First-principles data

HSE06 ΔSCF on r2SCAN+rVV10 geometries run on am-Al2O3 with a surface OH concentration of 7.2 per nm², Cl atom (bonded to Al; accepting 2 H bonds from O) of intact adsorbed AlMe2Cl, surface coverage 0.90 nm⁻² (remark: not checked against measurements; one small patch, and a learned potential made the glass; the surface is metastable, as it has a lower form; a bond of the surface opens) finished: core-level Cl 2p3/2 binding-energy shift (relative to Cl bonded to Al in gaseous AlMe2Cl) = -1.39 eV
r2SCAN+rVV10//rev-vdW-DF2 run on Rh(Me-amd)(CO)2 adsorbed on Al/Rh-terminated RhAl(110), Me-amd: N,N'-dimethylacetamidinate (remark: the same calculation in rev-vdW-DF2 missed its lab check) finished: adsorption energy (negative values indicate binding) = -3.42 eV, formation energy referenced to solid Rh and gas-phase CH4, NH3, H2O and H2 = 6.96 eV
r2SCAN ΔSCF run on a-In–Ga–Zn–O with cation ratio In:Ga:Zn = 10:1:1, O atom (neighbours In at 2.16 Å (which has 6 O), In at 2.19 Å (5 O), In at 2.21 Å (5 O), In at 2.41 Å (6 O); 1.77 Å from the defect) at an O vacancy (charge +2; the missing O was bonded to 3 In; nearest metals In at 1.7 Å, In at 2.3 Å, In at 2.4 Å, In at 3.1 Å and In at 3.3 Å) (remark: not checked against measurements; a learned potential made the glass; includes a lasting rearrangement of the glass; without the cell's charged background, about 0.2 eV higher per unit of positive charge) finished: O 1s XPS binding energy shift vs. the mean over O atoms in the defect-free film = 0.26 eV
PBE0-D3(BJ)/SMD//B3LYP-D4 run on F⁻ attack on a Hf(OH)3-OHf(OH)3 cluster representing HfO2 with Hf–O bond rupture in aqueous medium, plus 3 explicit H2O, etchant conc. 1 M, route beginning with attachment of the incoming group to the metal (remark: this method missed its lab check; the change with temperature is unreliable; the metal has fewer neighbors than in many solids, so may react far more easily than its film; the metal may hold too few waters; ωB97M-V's barriers on metals are below measured ones; forms with a further bridge, which can be much lower, were left out) finished: base-10 logarithm of the per-bond Eyring rate in s⁻¹ at 80 °C and an etchant concentration of 1 mol L⁻¹ = 6.2
DFT (PBEsol) run on Co substituting for Ni at the Σ5 (310)[001] symmetric tilt grain boundary in CsCl-type NiAl, 1.29 solute atoms per nm² (remark: not checked against measurements; the solute's site lies off the boundary plane) finished: segregation energy from the same sort of site in bulk NiAl (negative if bound) at the most stable site = 0.02 eV
LAK on r2SCAN geometries run on a-In–Ga–Zn–O with cation ratio In:Ga:Zn = 2:1:2, O atom (bonded to 2 In and 1 Ga; to 2 In, 1 Ga and 1 Zn without the defect; 2.71 Å from the defect) at an O vacancy holding one H (charge -1; as H on metal; the missing O was bonded to 3 In and 1 Ga; nearest metals Ga at 1.6 Å, In at 2.2 Å, In at 2.4 Å, In at 2.5 Å and Ga at 3.4 Å) (remark: such values missed their lab check; a learned potential made the glass; it may ionize in a larger cell; metals trap two of the electrons, and in HSE06 such forms are almost never as stable as charge +1; includes a lasting rearrangement of the glass) finished: electric quadrupole coupling constant C_Q of the O-17 nucleus = 3.52 MHz
scalar-relativistic r2SCAN run on isolated system of one neutral ruthenium atom and one neutral silver atom, lowest electronic state found, unrestricted calculation finished: number of spin-up minus spin-down electrons with the atoms 1 Å apart = 3, number of spin-up minus spin-down electrons with the atoms 1.1 Å apart = 3, number of spin-up minus spin-down electrons with the atoms 1.2 Å apart = 3, number of spin-up minus spin-down electrons with the atoms 1.3 Å apart = 3, number of spin-up minus spin-down electrons with the atoms 1.4 Å apart = 3, number of spin-up minus spin-down electrons with the atoms 1.5 Å apart = 3
PBEsol (partly with r2SCAN force constants) + T-matrix and Boltzmann transport run on 2H-AlN, substitutional Sr on the Al site, q = -1, defect density 1×10²⁰ cm⁻³, RTA at 300 K, without phonon-carrier scattering (remark: the same calculation in r2SCAN missed its lab check on dopants that give free carriers; the defect's scattering is probably a little low) finished: ν at 50% cumulative κ_L = 6.1 THz, mean free path below which phonons carry 50% of the heat = 50 nm
transition-state theory on ωB97M-V//r2SCAN+rVV10 with a CCSD(T) cluster correction run on α-quartz SiO2(0001) with a geminal silanol density of 9.7 × 10^14 OH/cm², etch step (*O)Si(OH)3 + HCOOH(g) → *OH + Si(OCHO)(OH)3(g) (HCOOH breaking the last Si-O back bond; once the site has reacted with 1 H2O), 1.44 nm^2 surface supercell (remark: r2SCAN+rVV10 missed its lab check on barriers) finished: log10 of the rate in s⁻¹ at which a free site reacts over the barrier with the gas at 1 Torr, 25 °C = -26.5, log10 of the rate in s⁻¹ at which a free site reacts over the barrier with the gas at 1 Torr, 250 °C = -15.3, log10 of the rate in s⁻¹ at which a free site reacts over the barrier with the gas at 1 Torr, 600 °C = -9.2, log10 of the unimolecular rate constant in s⁻¹ at 25 °C, adsorbed state to transition state = -25.6, log10 of the unimolecular rate constant in s⁻¹ at 250 °C, adsorbed state to transition state = -9.9, log10 of the unimolecular rate constant in s⁻¹ at 600 °C, adsorbed state to transition state = -1.5
ωB97M-V without VV10//ωB97X-D3(BJ) run on gaseous RhH(chd), name: (1,3-cyclohexadiene)hydridorhodium (remark: not checked against measurements) finished: average static electronic dipole polarizability = 15.2 Å3
rev-vdW-DF2 run on Si2H6 + Cl → SiH3SiH2 + HCl reaction with all species adsorbed on Cu(111) (remark: not checked against measurements; an adsorbate has partly split) finished: reaction energy with each species adsorbed separately = 0.99 eV
r2SCAN+rVV10 run on threefold-coordinated Si atom bonded to two N and one O, close to the Si4O5N2/Si(001) interface, 4.1 Å into the amorphous Si4O5N2 from interface 1, total charge 0, reaction: Si-H + HF → Si-F + H2 (remark: one path at one site in one model; an end point may not be fully relaxed; more than one step, with one saddle converged; the products have a lower arrangement; not checked against measurements) finished: activation energy of the reverse reaction = 1.90 eV
r2SCAN+rVV10 run on bare Ru(0001), reaction Ru(tmm)(CO)3 → Ru(tmm)(CO)2* + CO* (Ru(tmm)(CO)3 = tricarbonyl(trimethylenemethane)ruthenium) at a full inhibitor layer of butanal (bound by butanal → C4H7O* + ½ H2; 3.8 per nm²), 1.57 nm² cell (remark: not checked against measurements; the inhibitors move aside, over an unknown barrier; the top may be a constrained point on the way into the layer) finished: ΔE_TS (vs. separated reactants) = 1.50 eV, change in transition-state energy on inhibition, inhibited minus uninhibited, most favourable site on each surface = 5.44 eV
r2SCAN+rVV10 run on 5-layer stack of MoS2 in AbA CaC BcB CbC BcB stacking, site order: bottom to top, uppercase = anion finished: Δz between the facing atomic planes of layers 1 and 2 (bottom layer = 1) = 3.099 Å, Δz between the facing atomic planes of layers 2 and 3 (bottom layer = 1) = 3.090 Å, Δz between the facing atomic planes of layers 3 and 4 (bottom layer = 1) = 3.111 Å, Δz between the facing atomic planes of layers 4 and 5 (bottom layer = 1) = 3.119 Å
rev-vdW-DF2 run on Al(EtCp)Cl2 adsorbed on Al/Ir-terminated IrAl(110) finished: intramolecular Al–C bond length of the adsorbed species = 2.16 Å, length of the longest Al-Cl bond within the adsorbed species = 2.27 Å
LC-ωPBE-D3(BJ)/SMD//B3LYP-D4 run on the aqueous cleavage of the Al-N bond of [Al(OH)3-NH2]⁻ (a cluster model of AlN in an alkali) by HCl, 3 further explicit waters, etchant at 1 mol/L, its parts already together, a path on which the metal first binds the new group (remark: this method missed its lab check; the change with temperature is unreliable; the metal has fewer neighbors than in many solids, so may react far more easily than its film; the metal may hold too few waters; ωB97M-V's barriers on metals are below measured ones) finished: log10 of the Eyring rate constant per bond (s⁻¹) at 80 °C and 1 M preassociated etchant = 6.6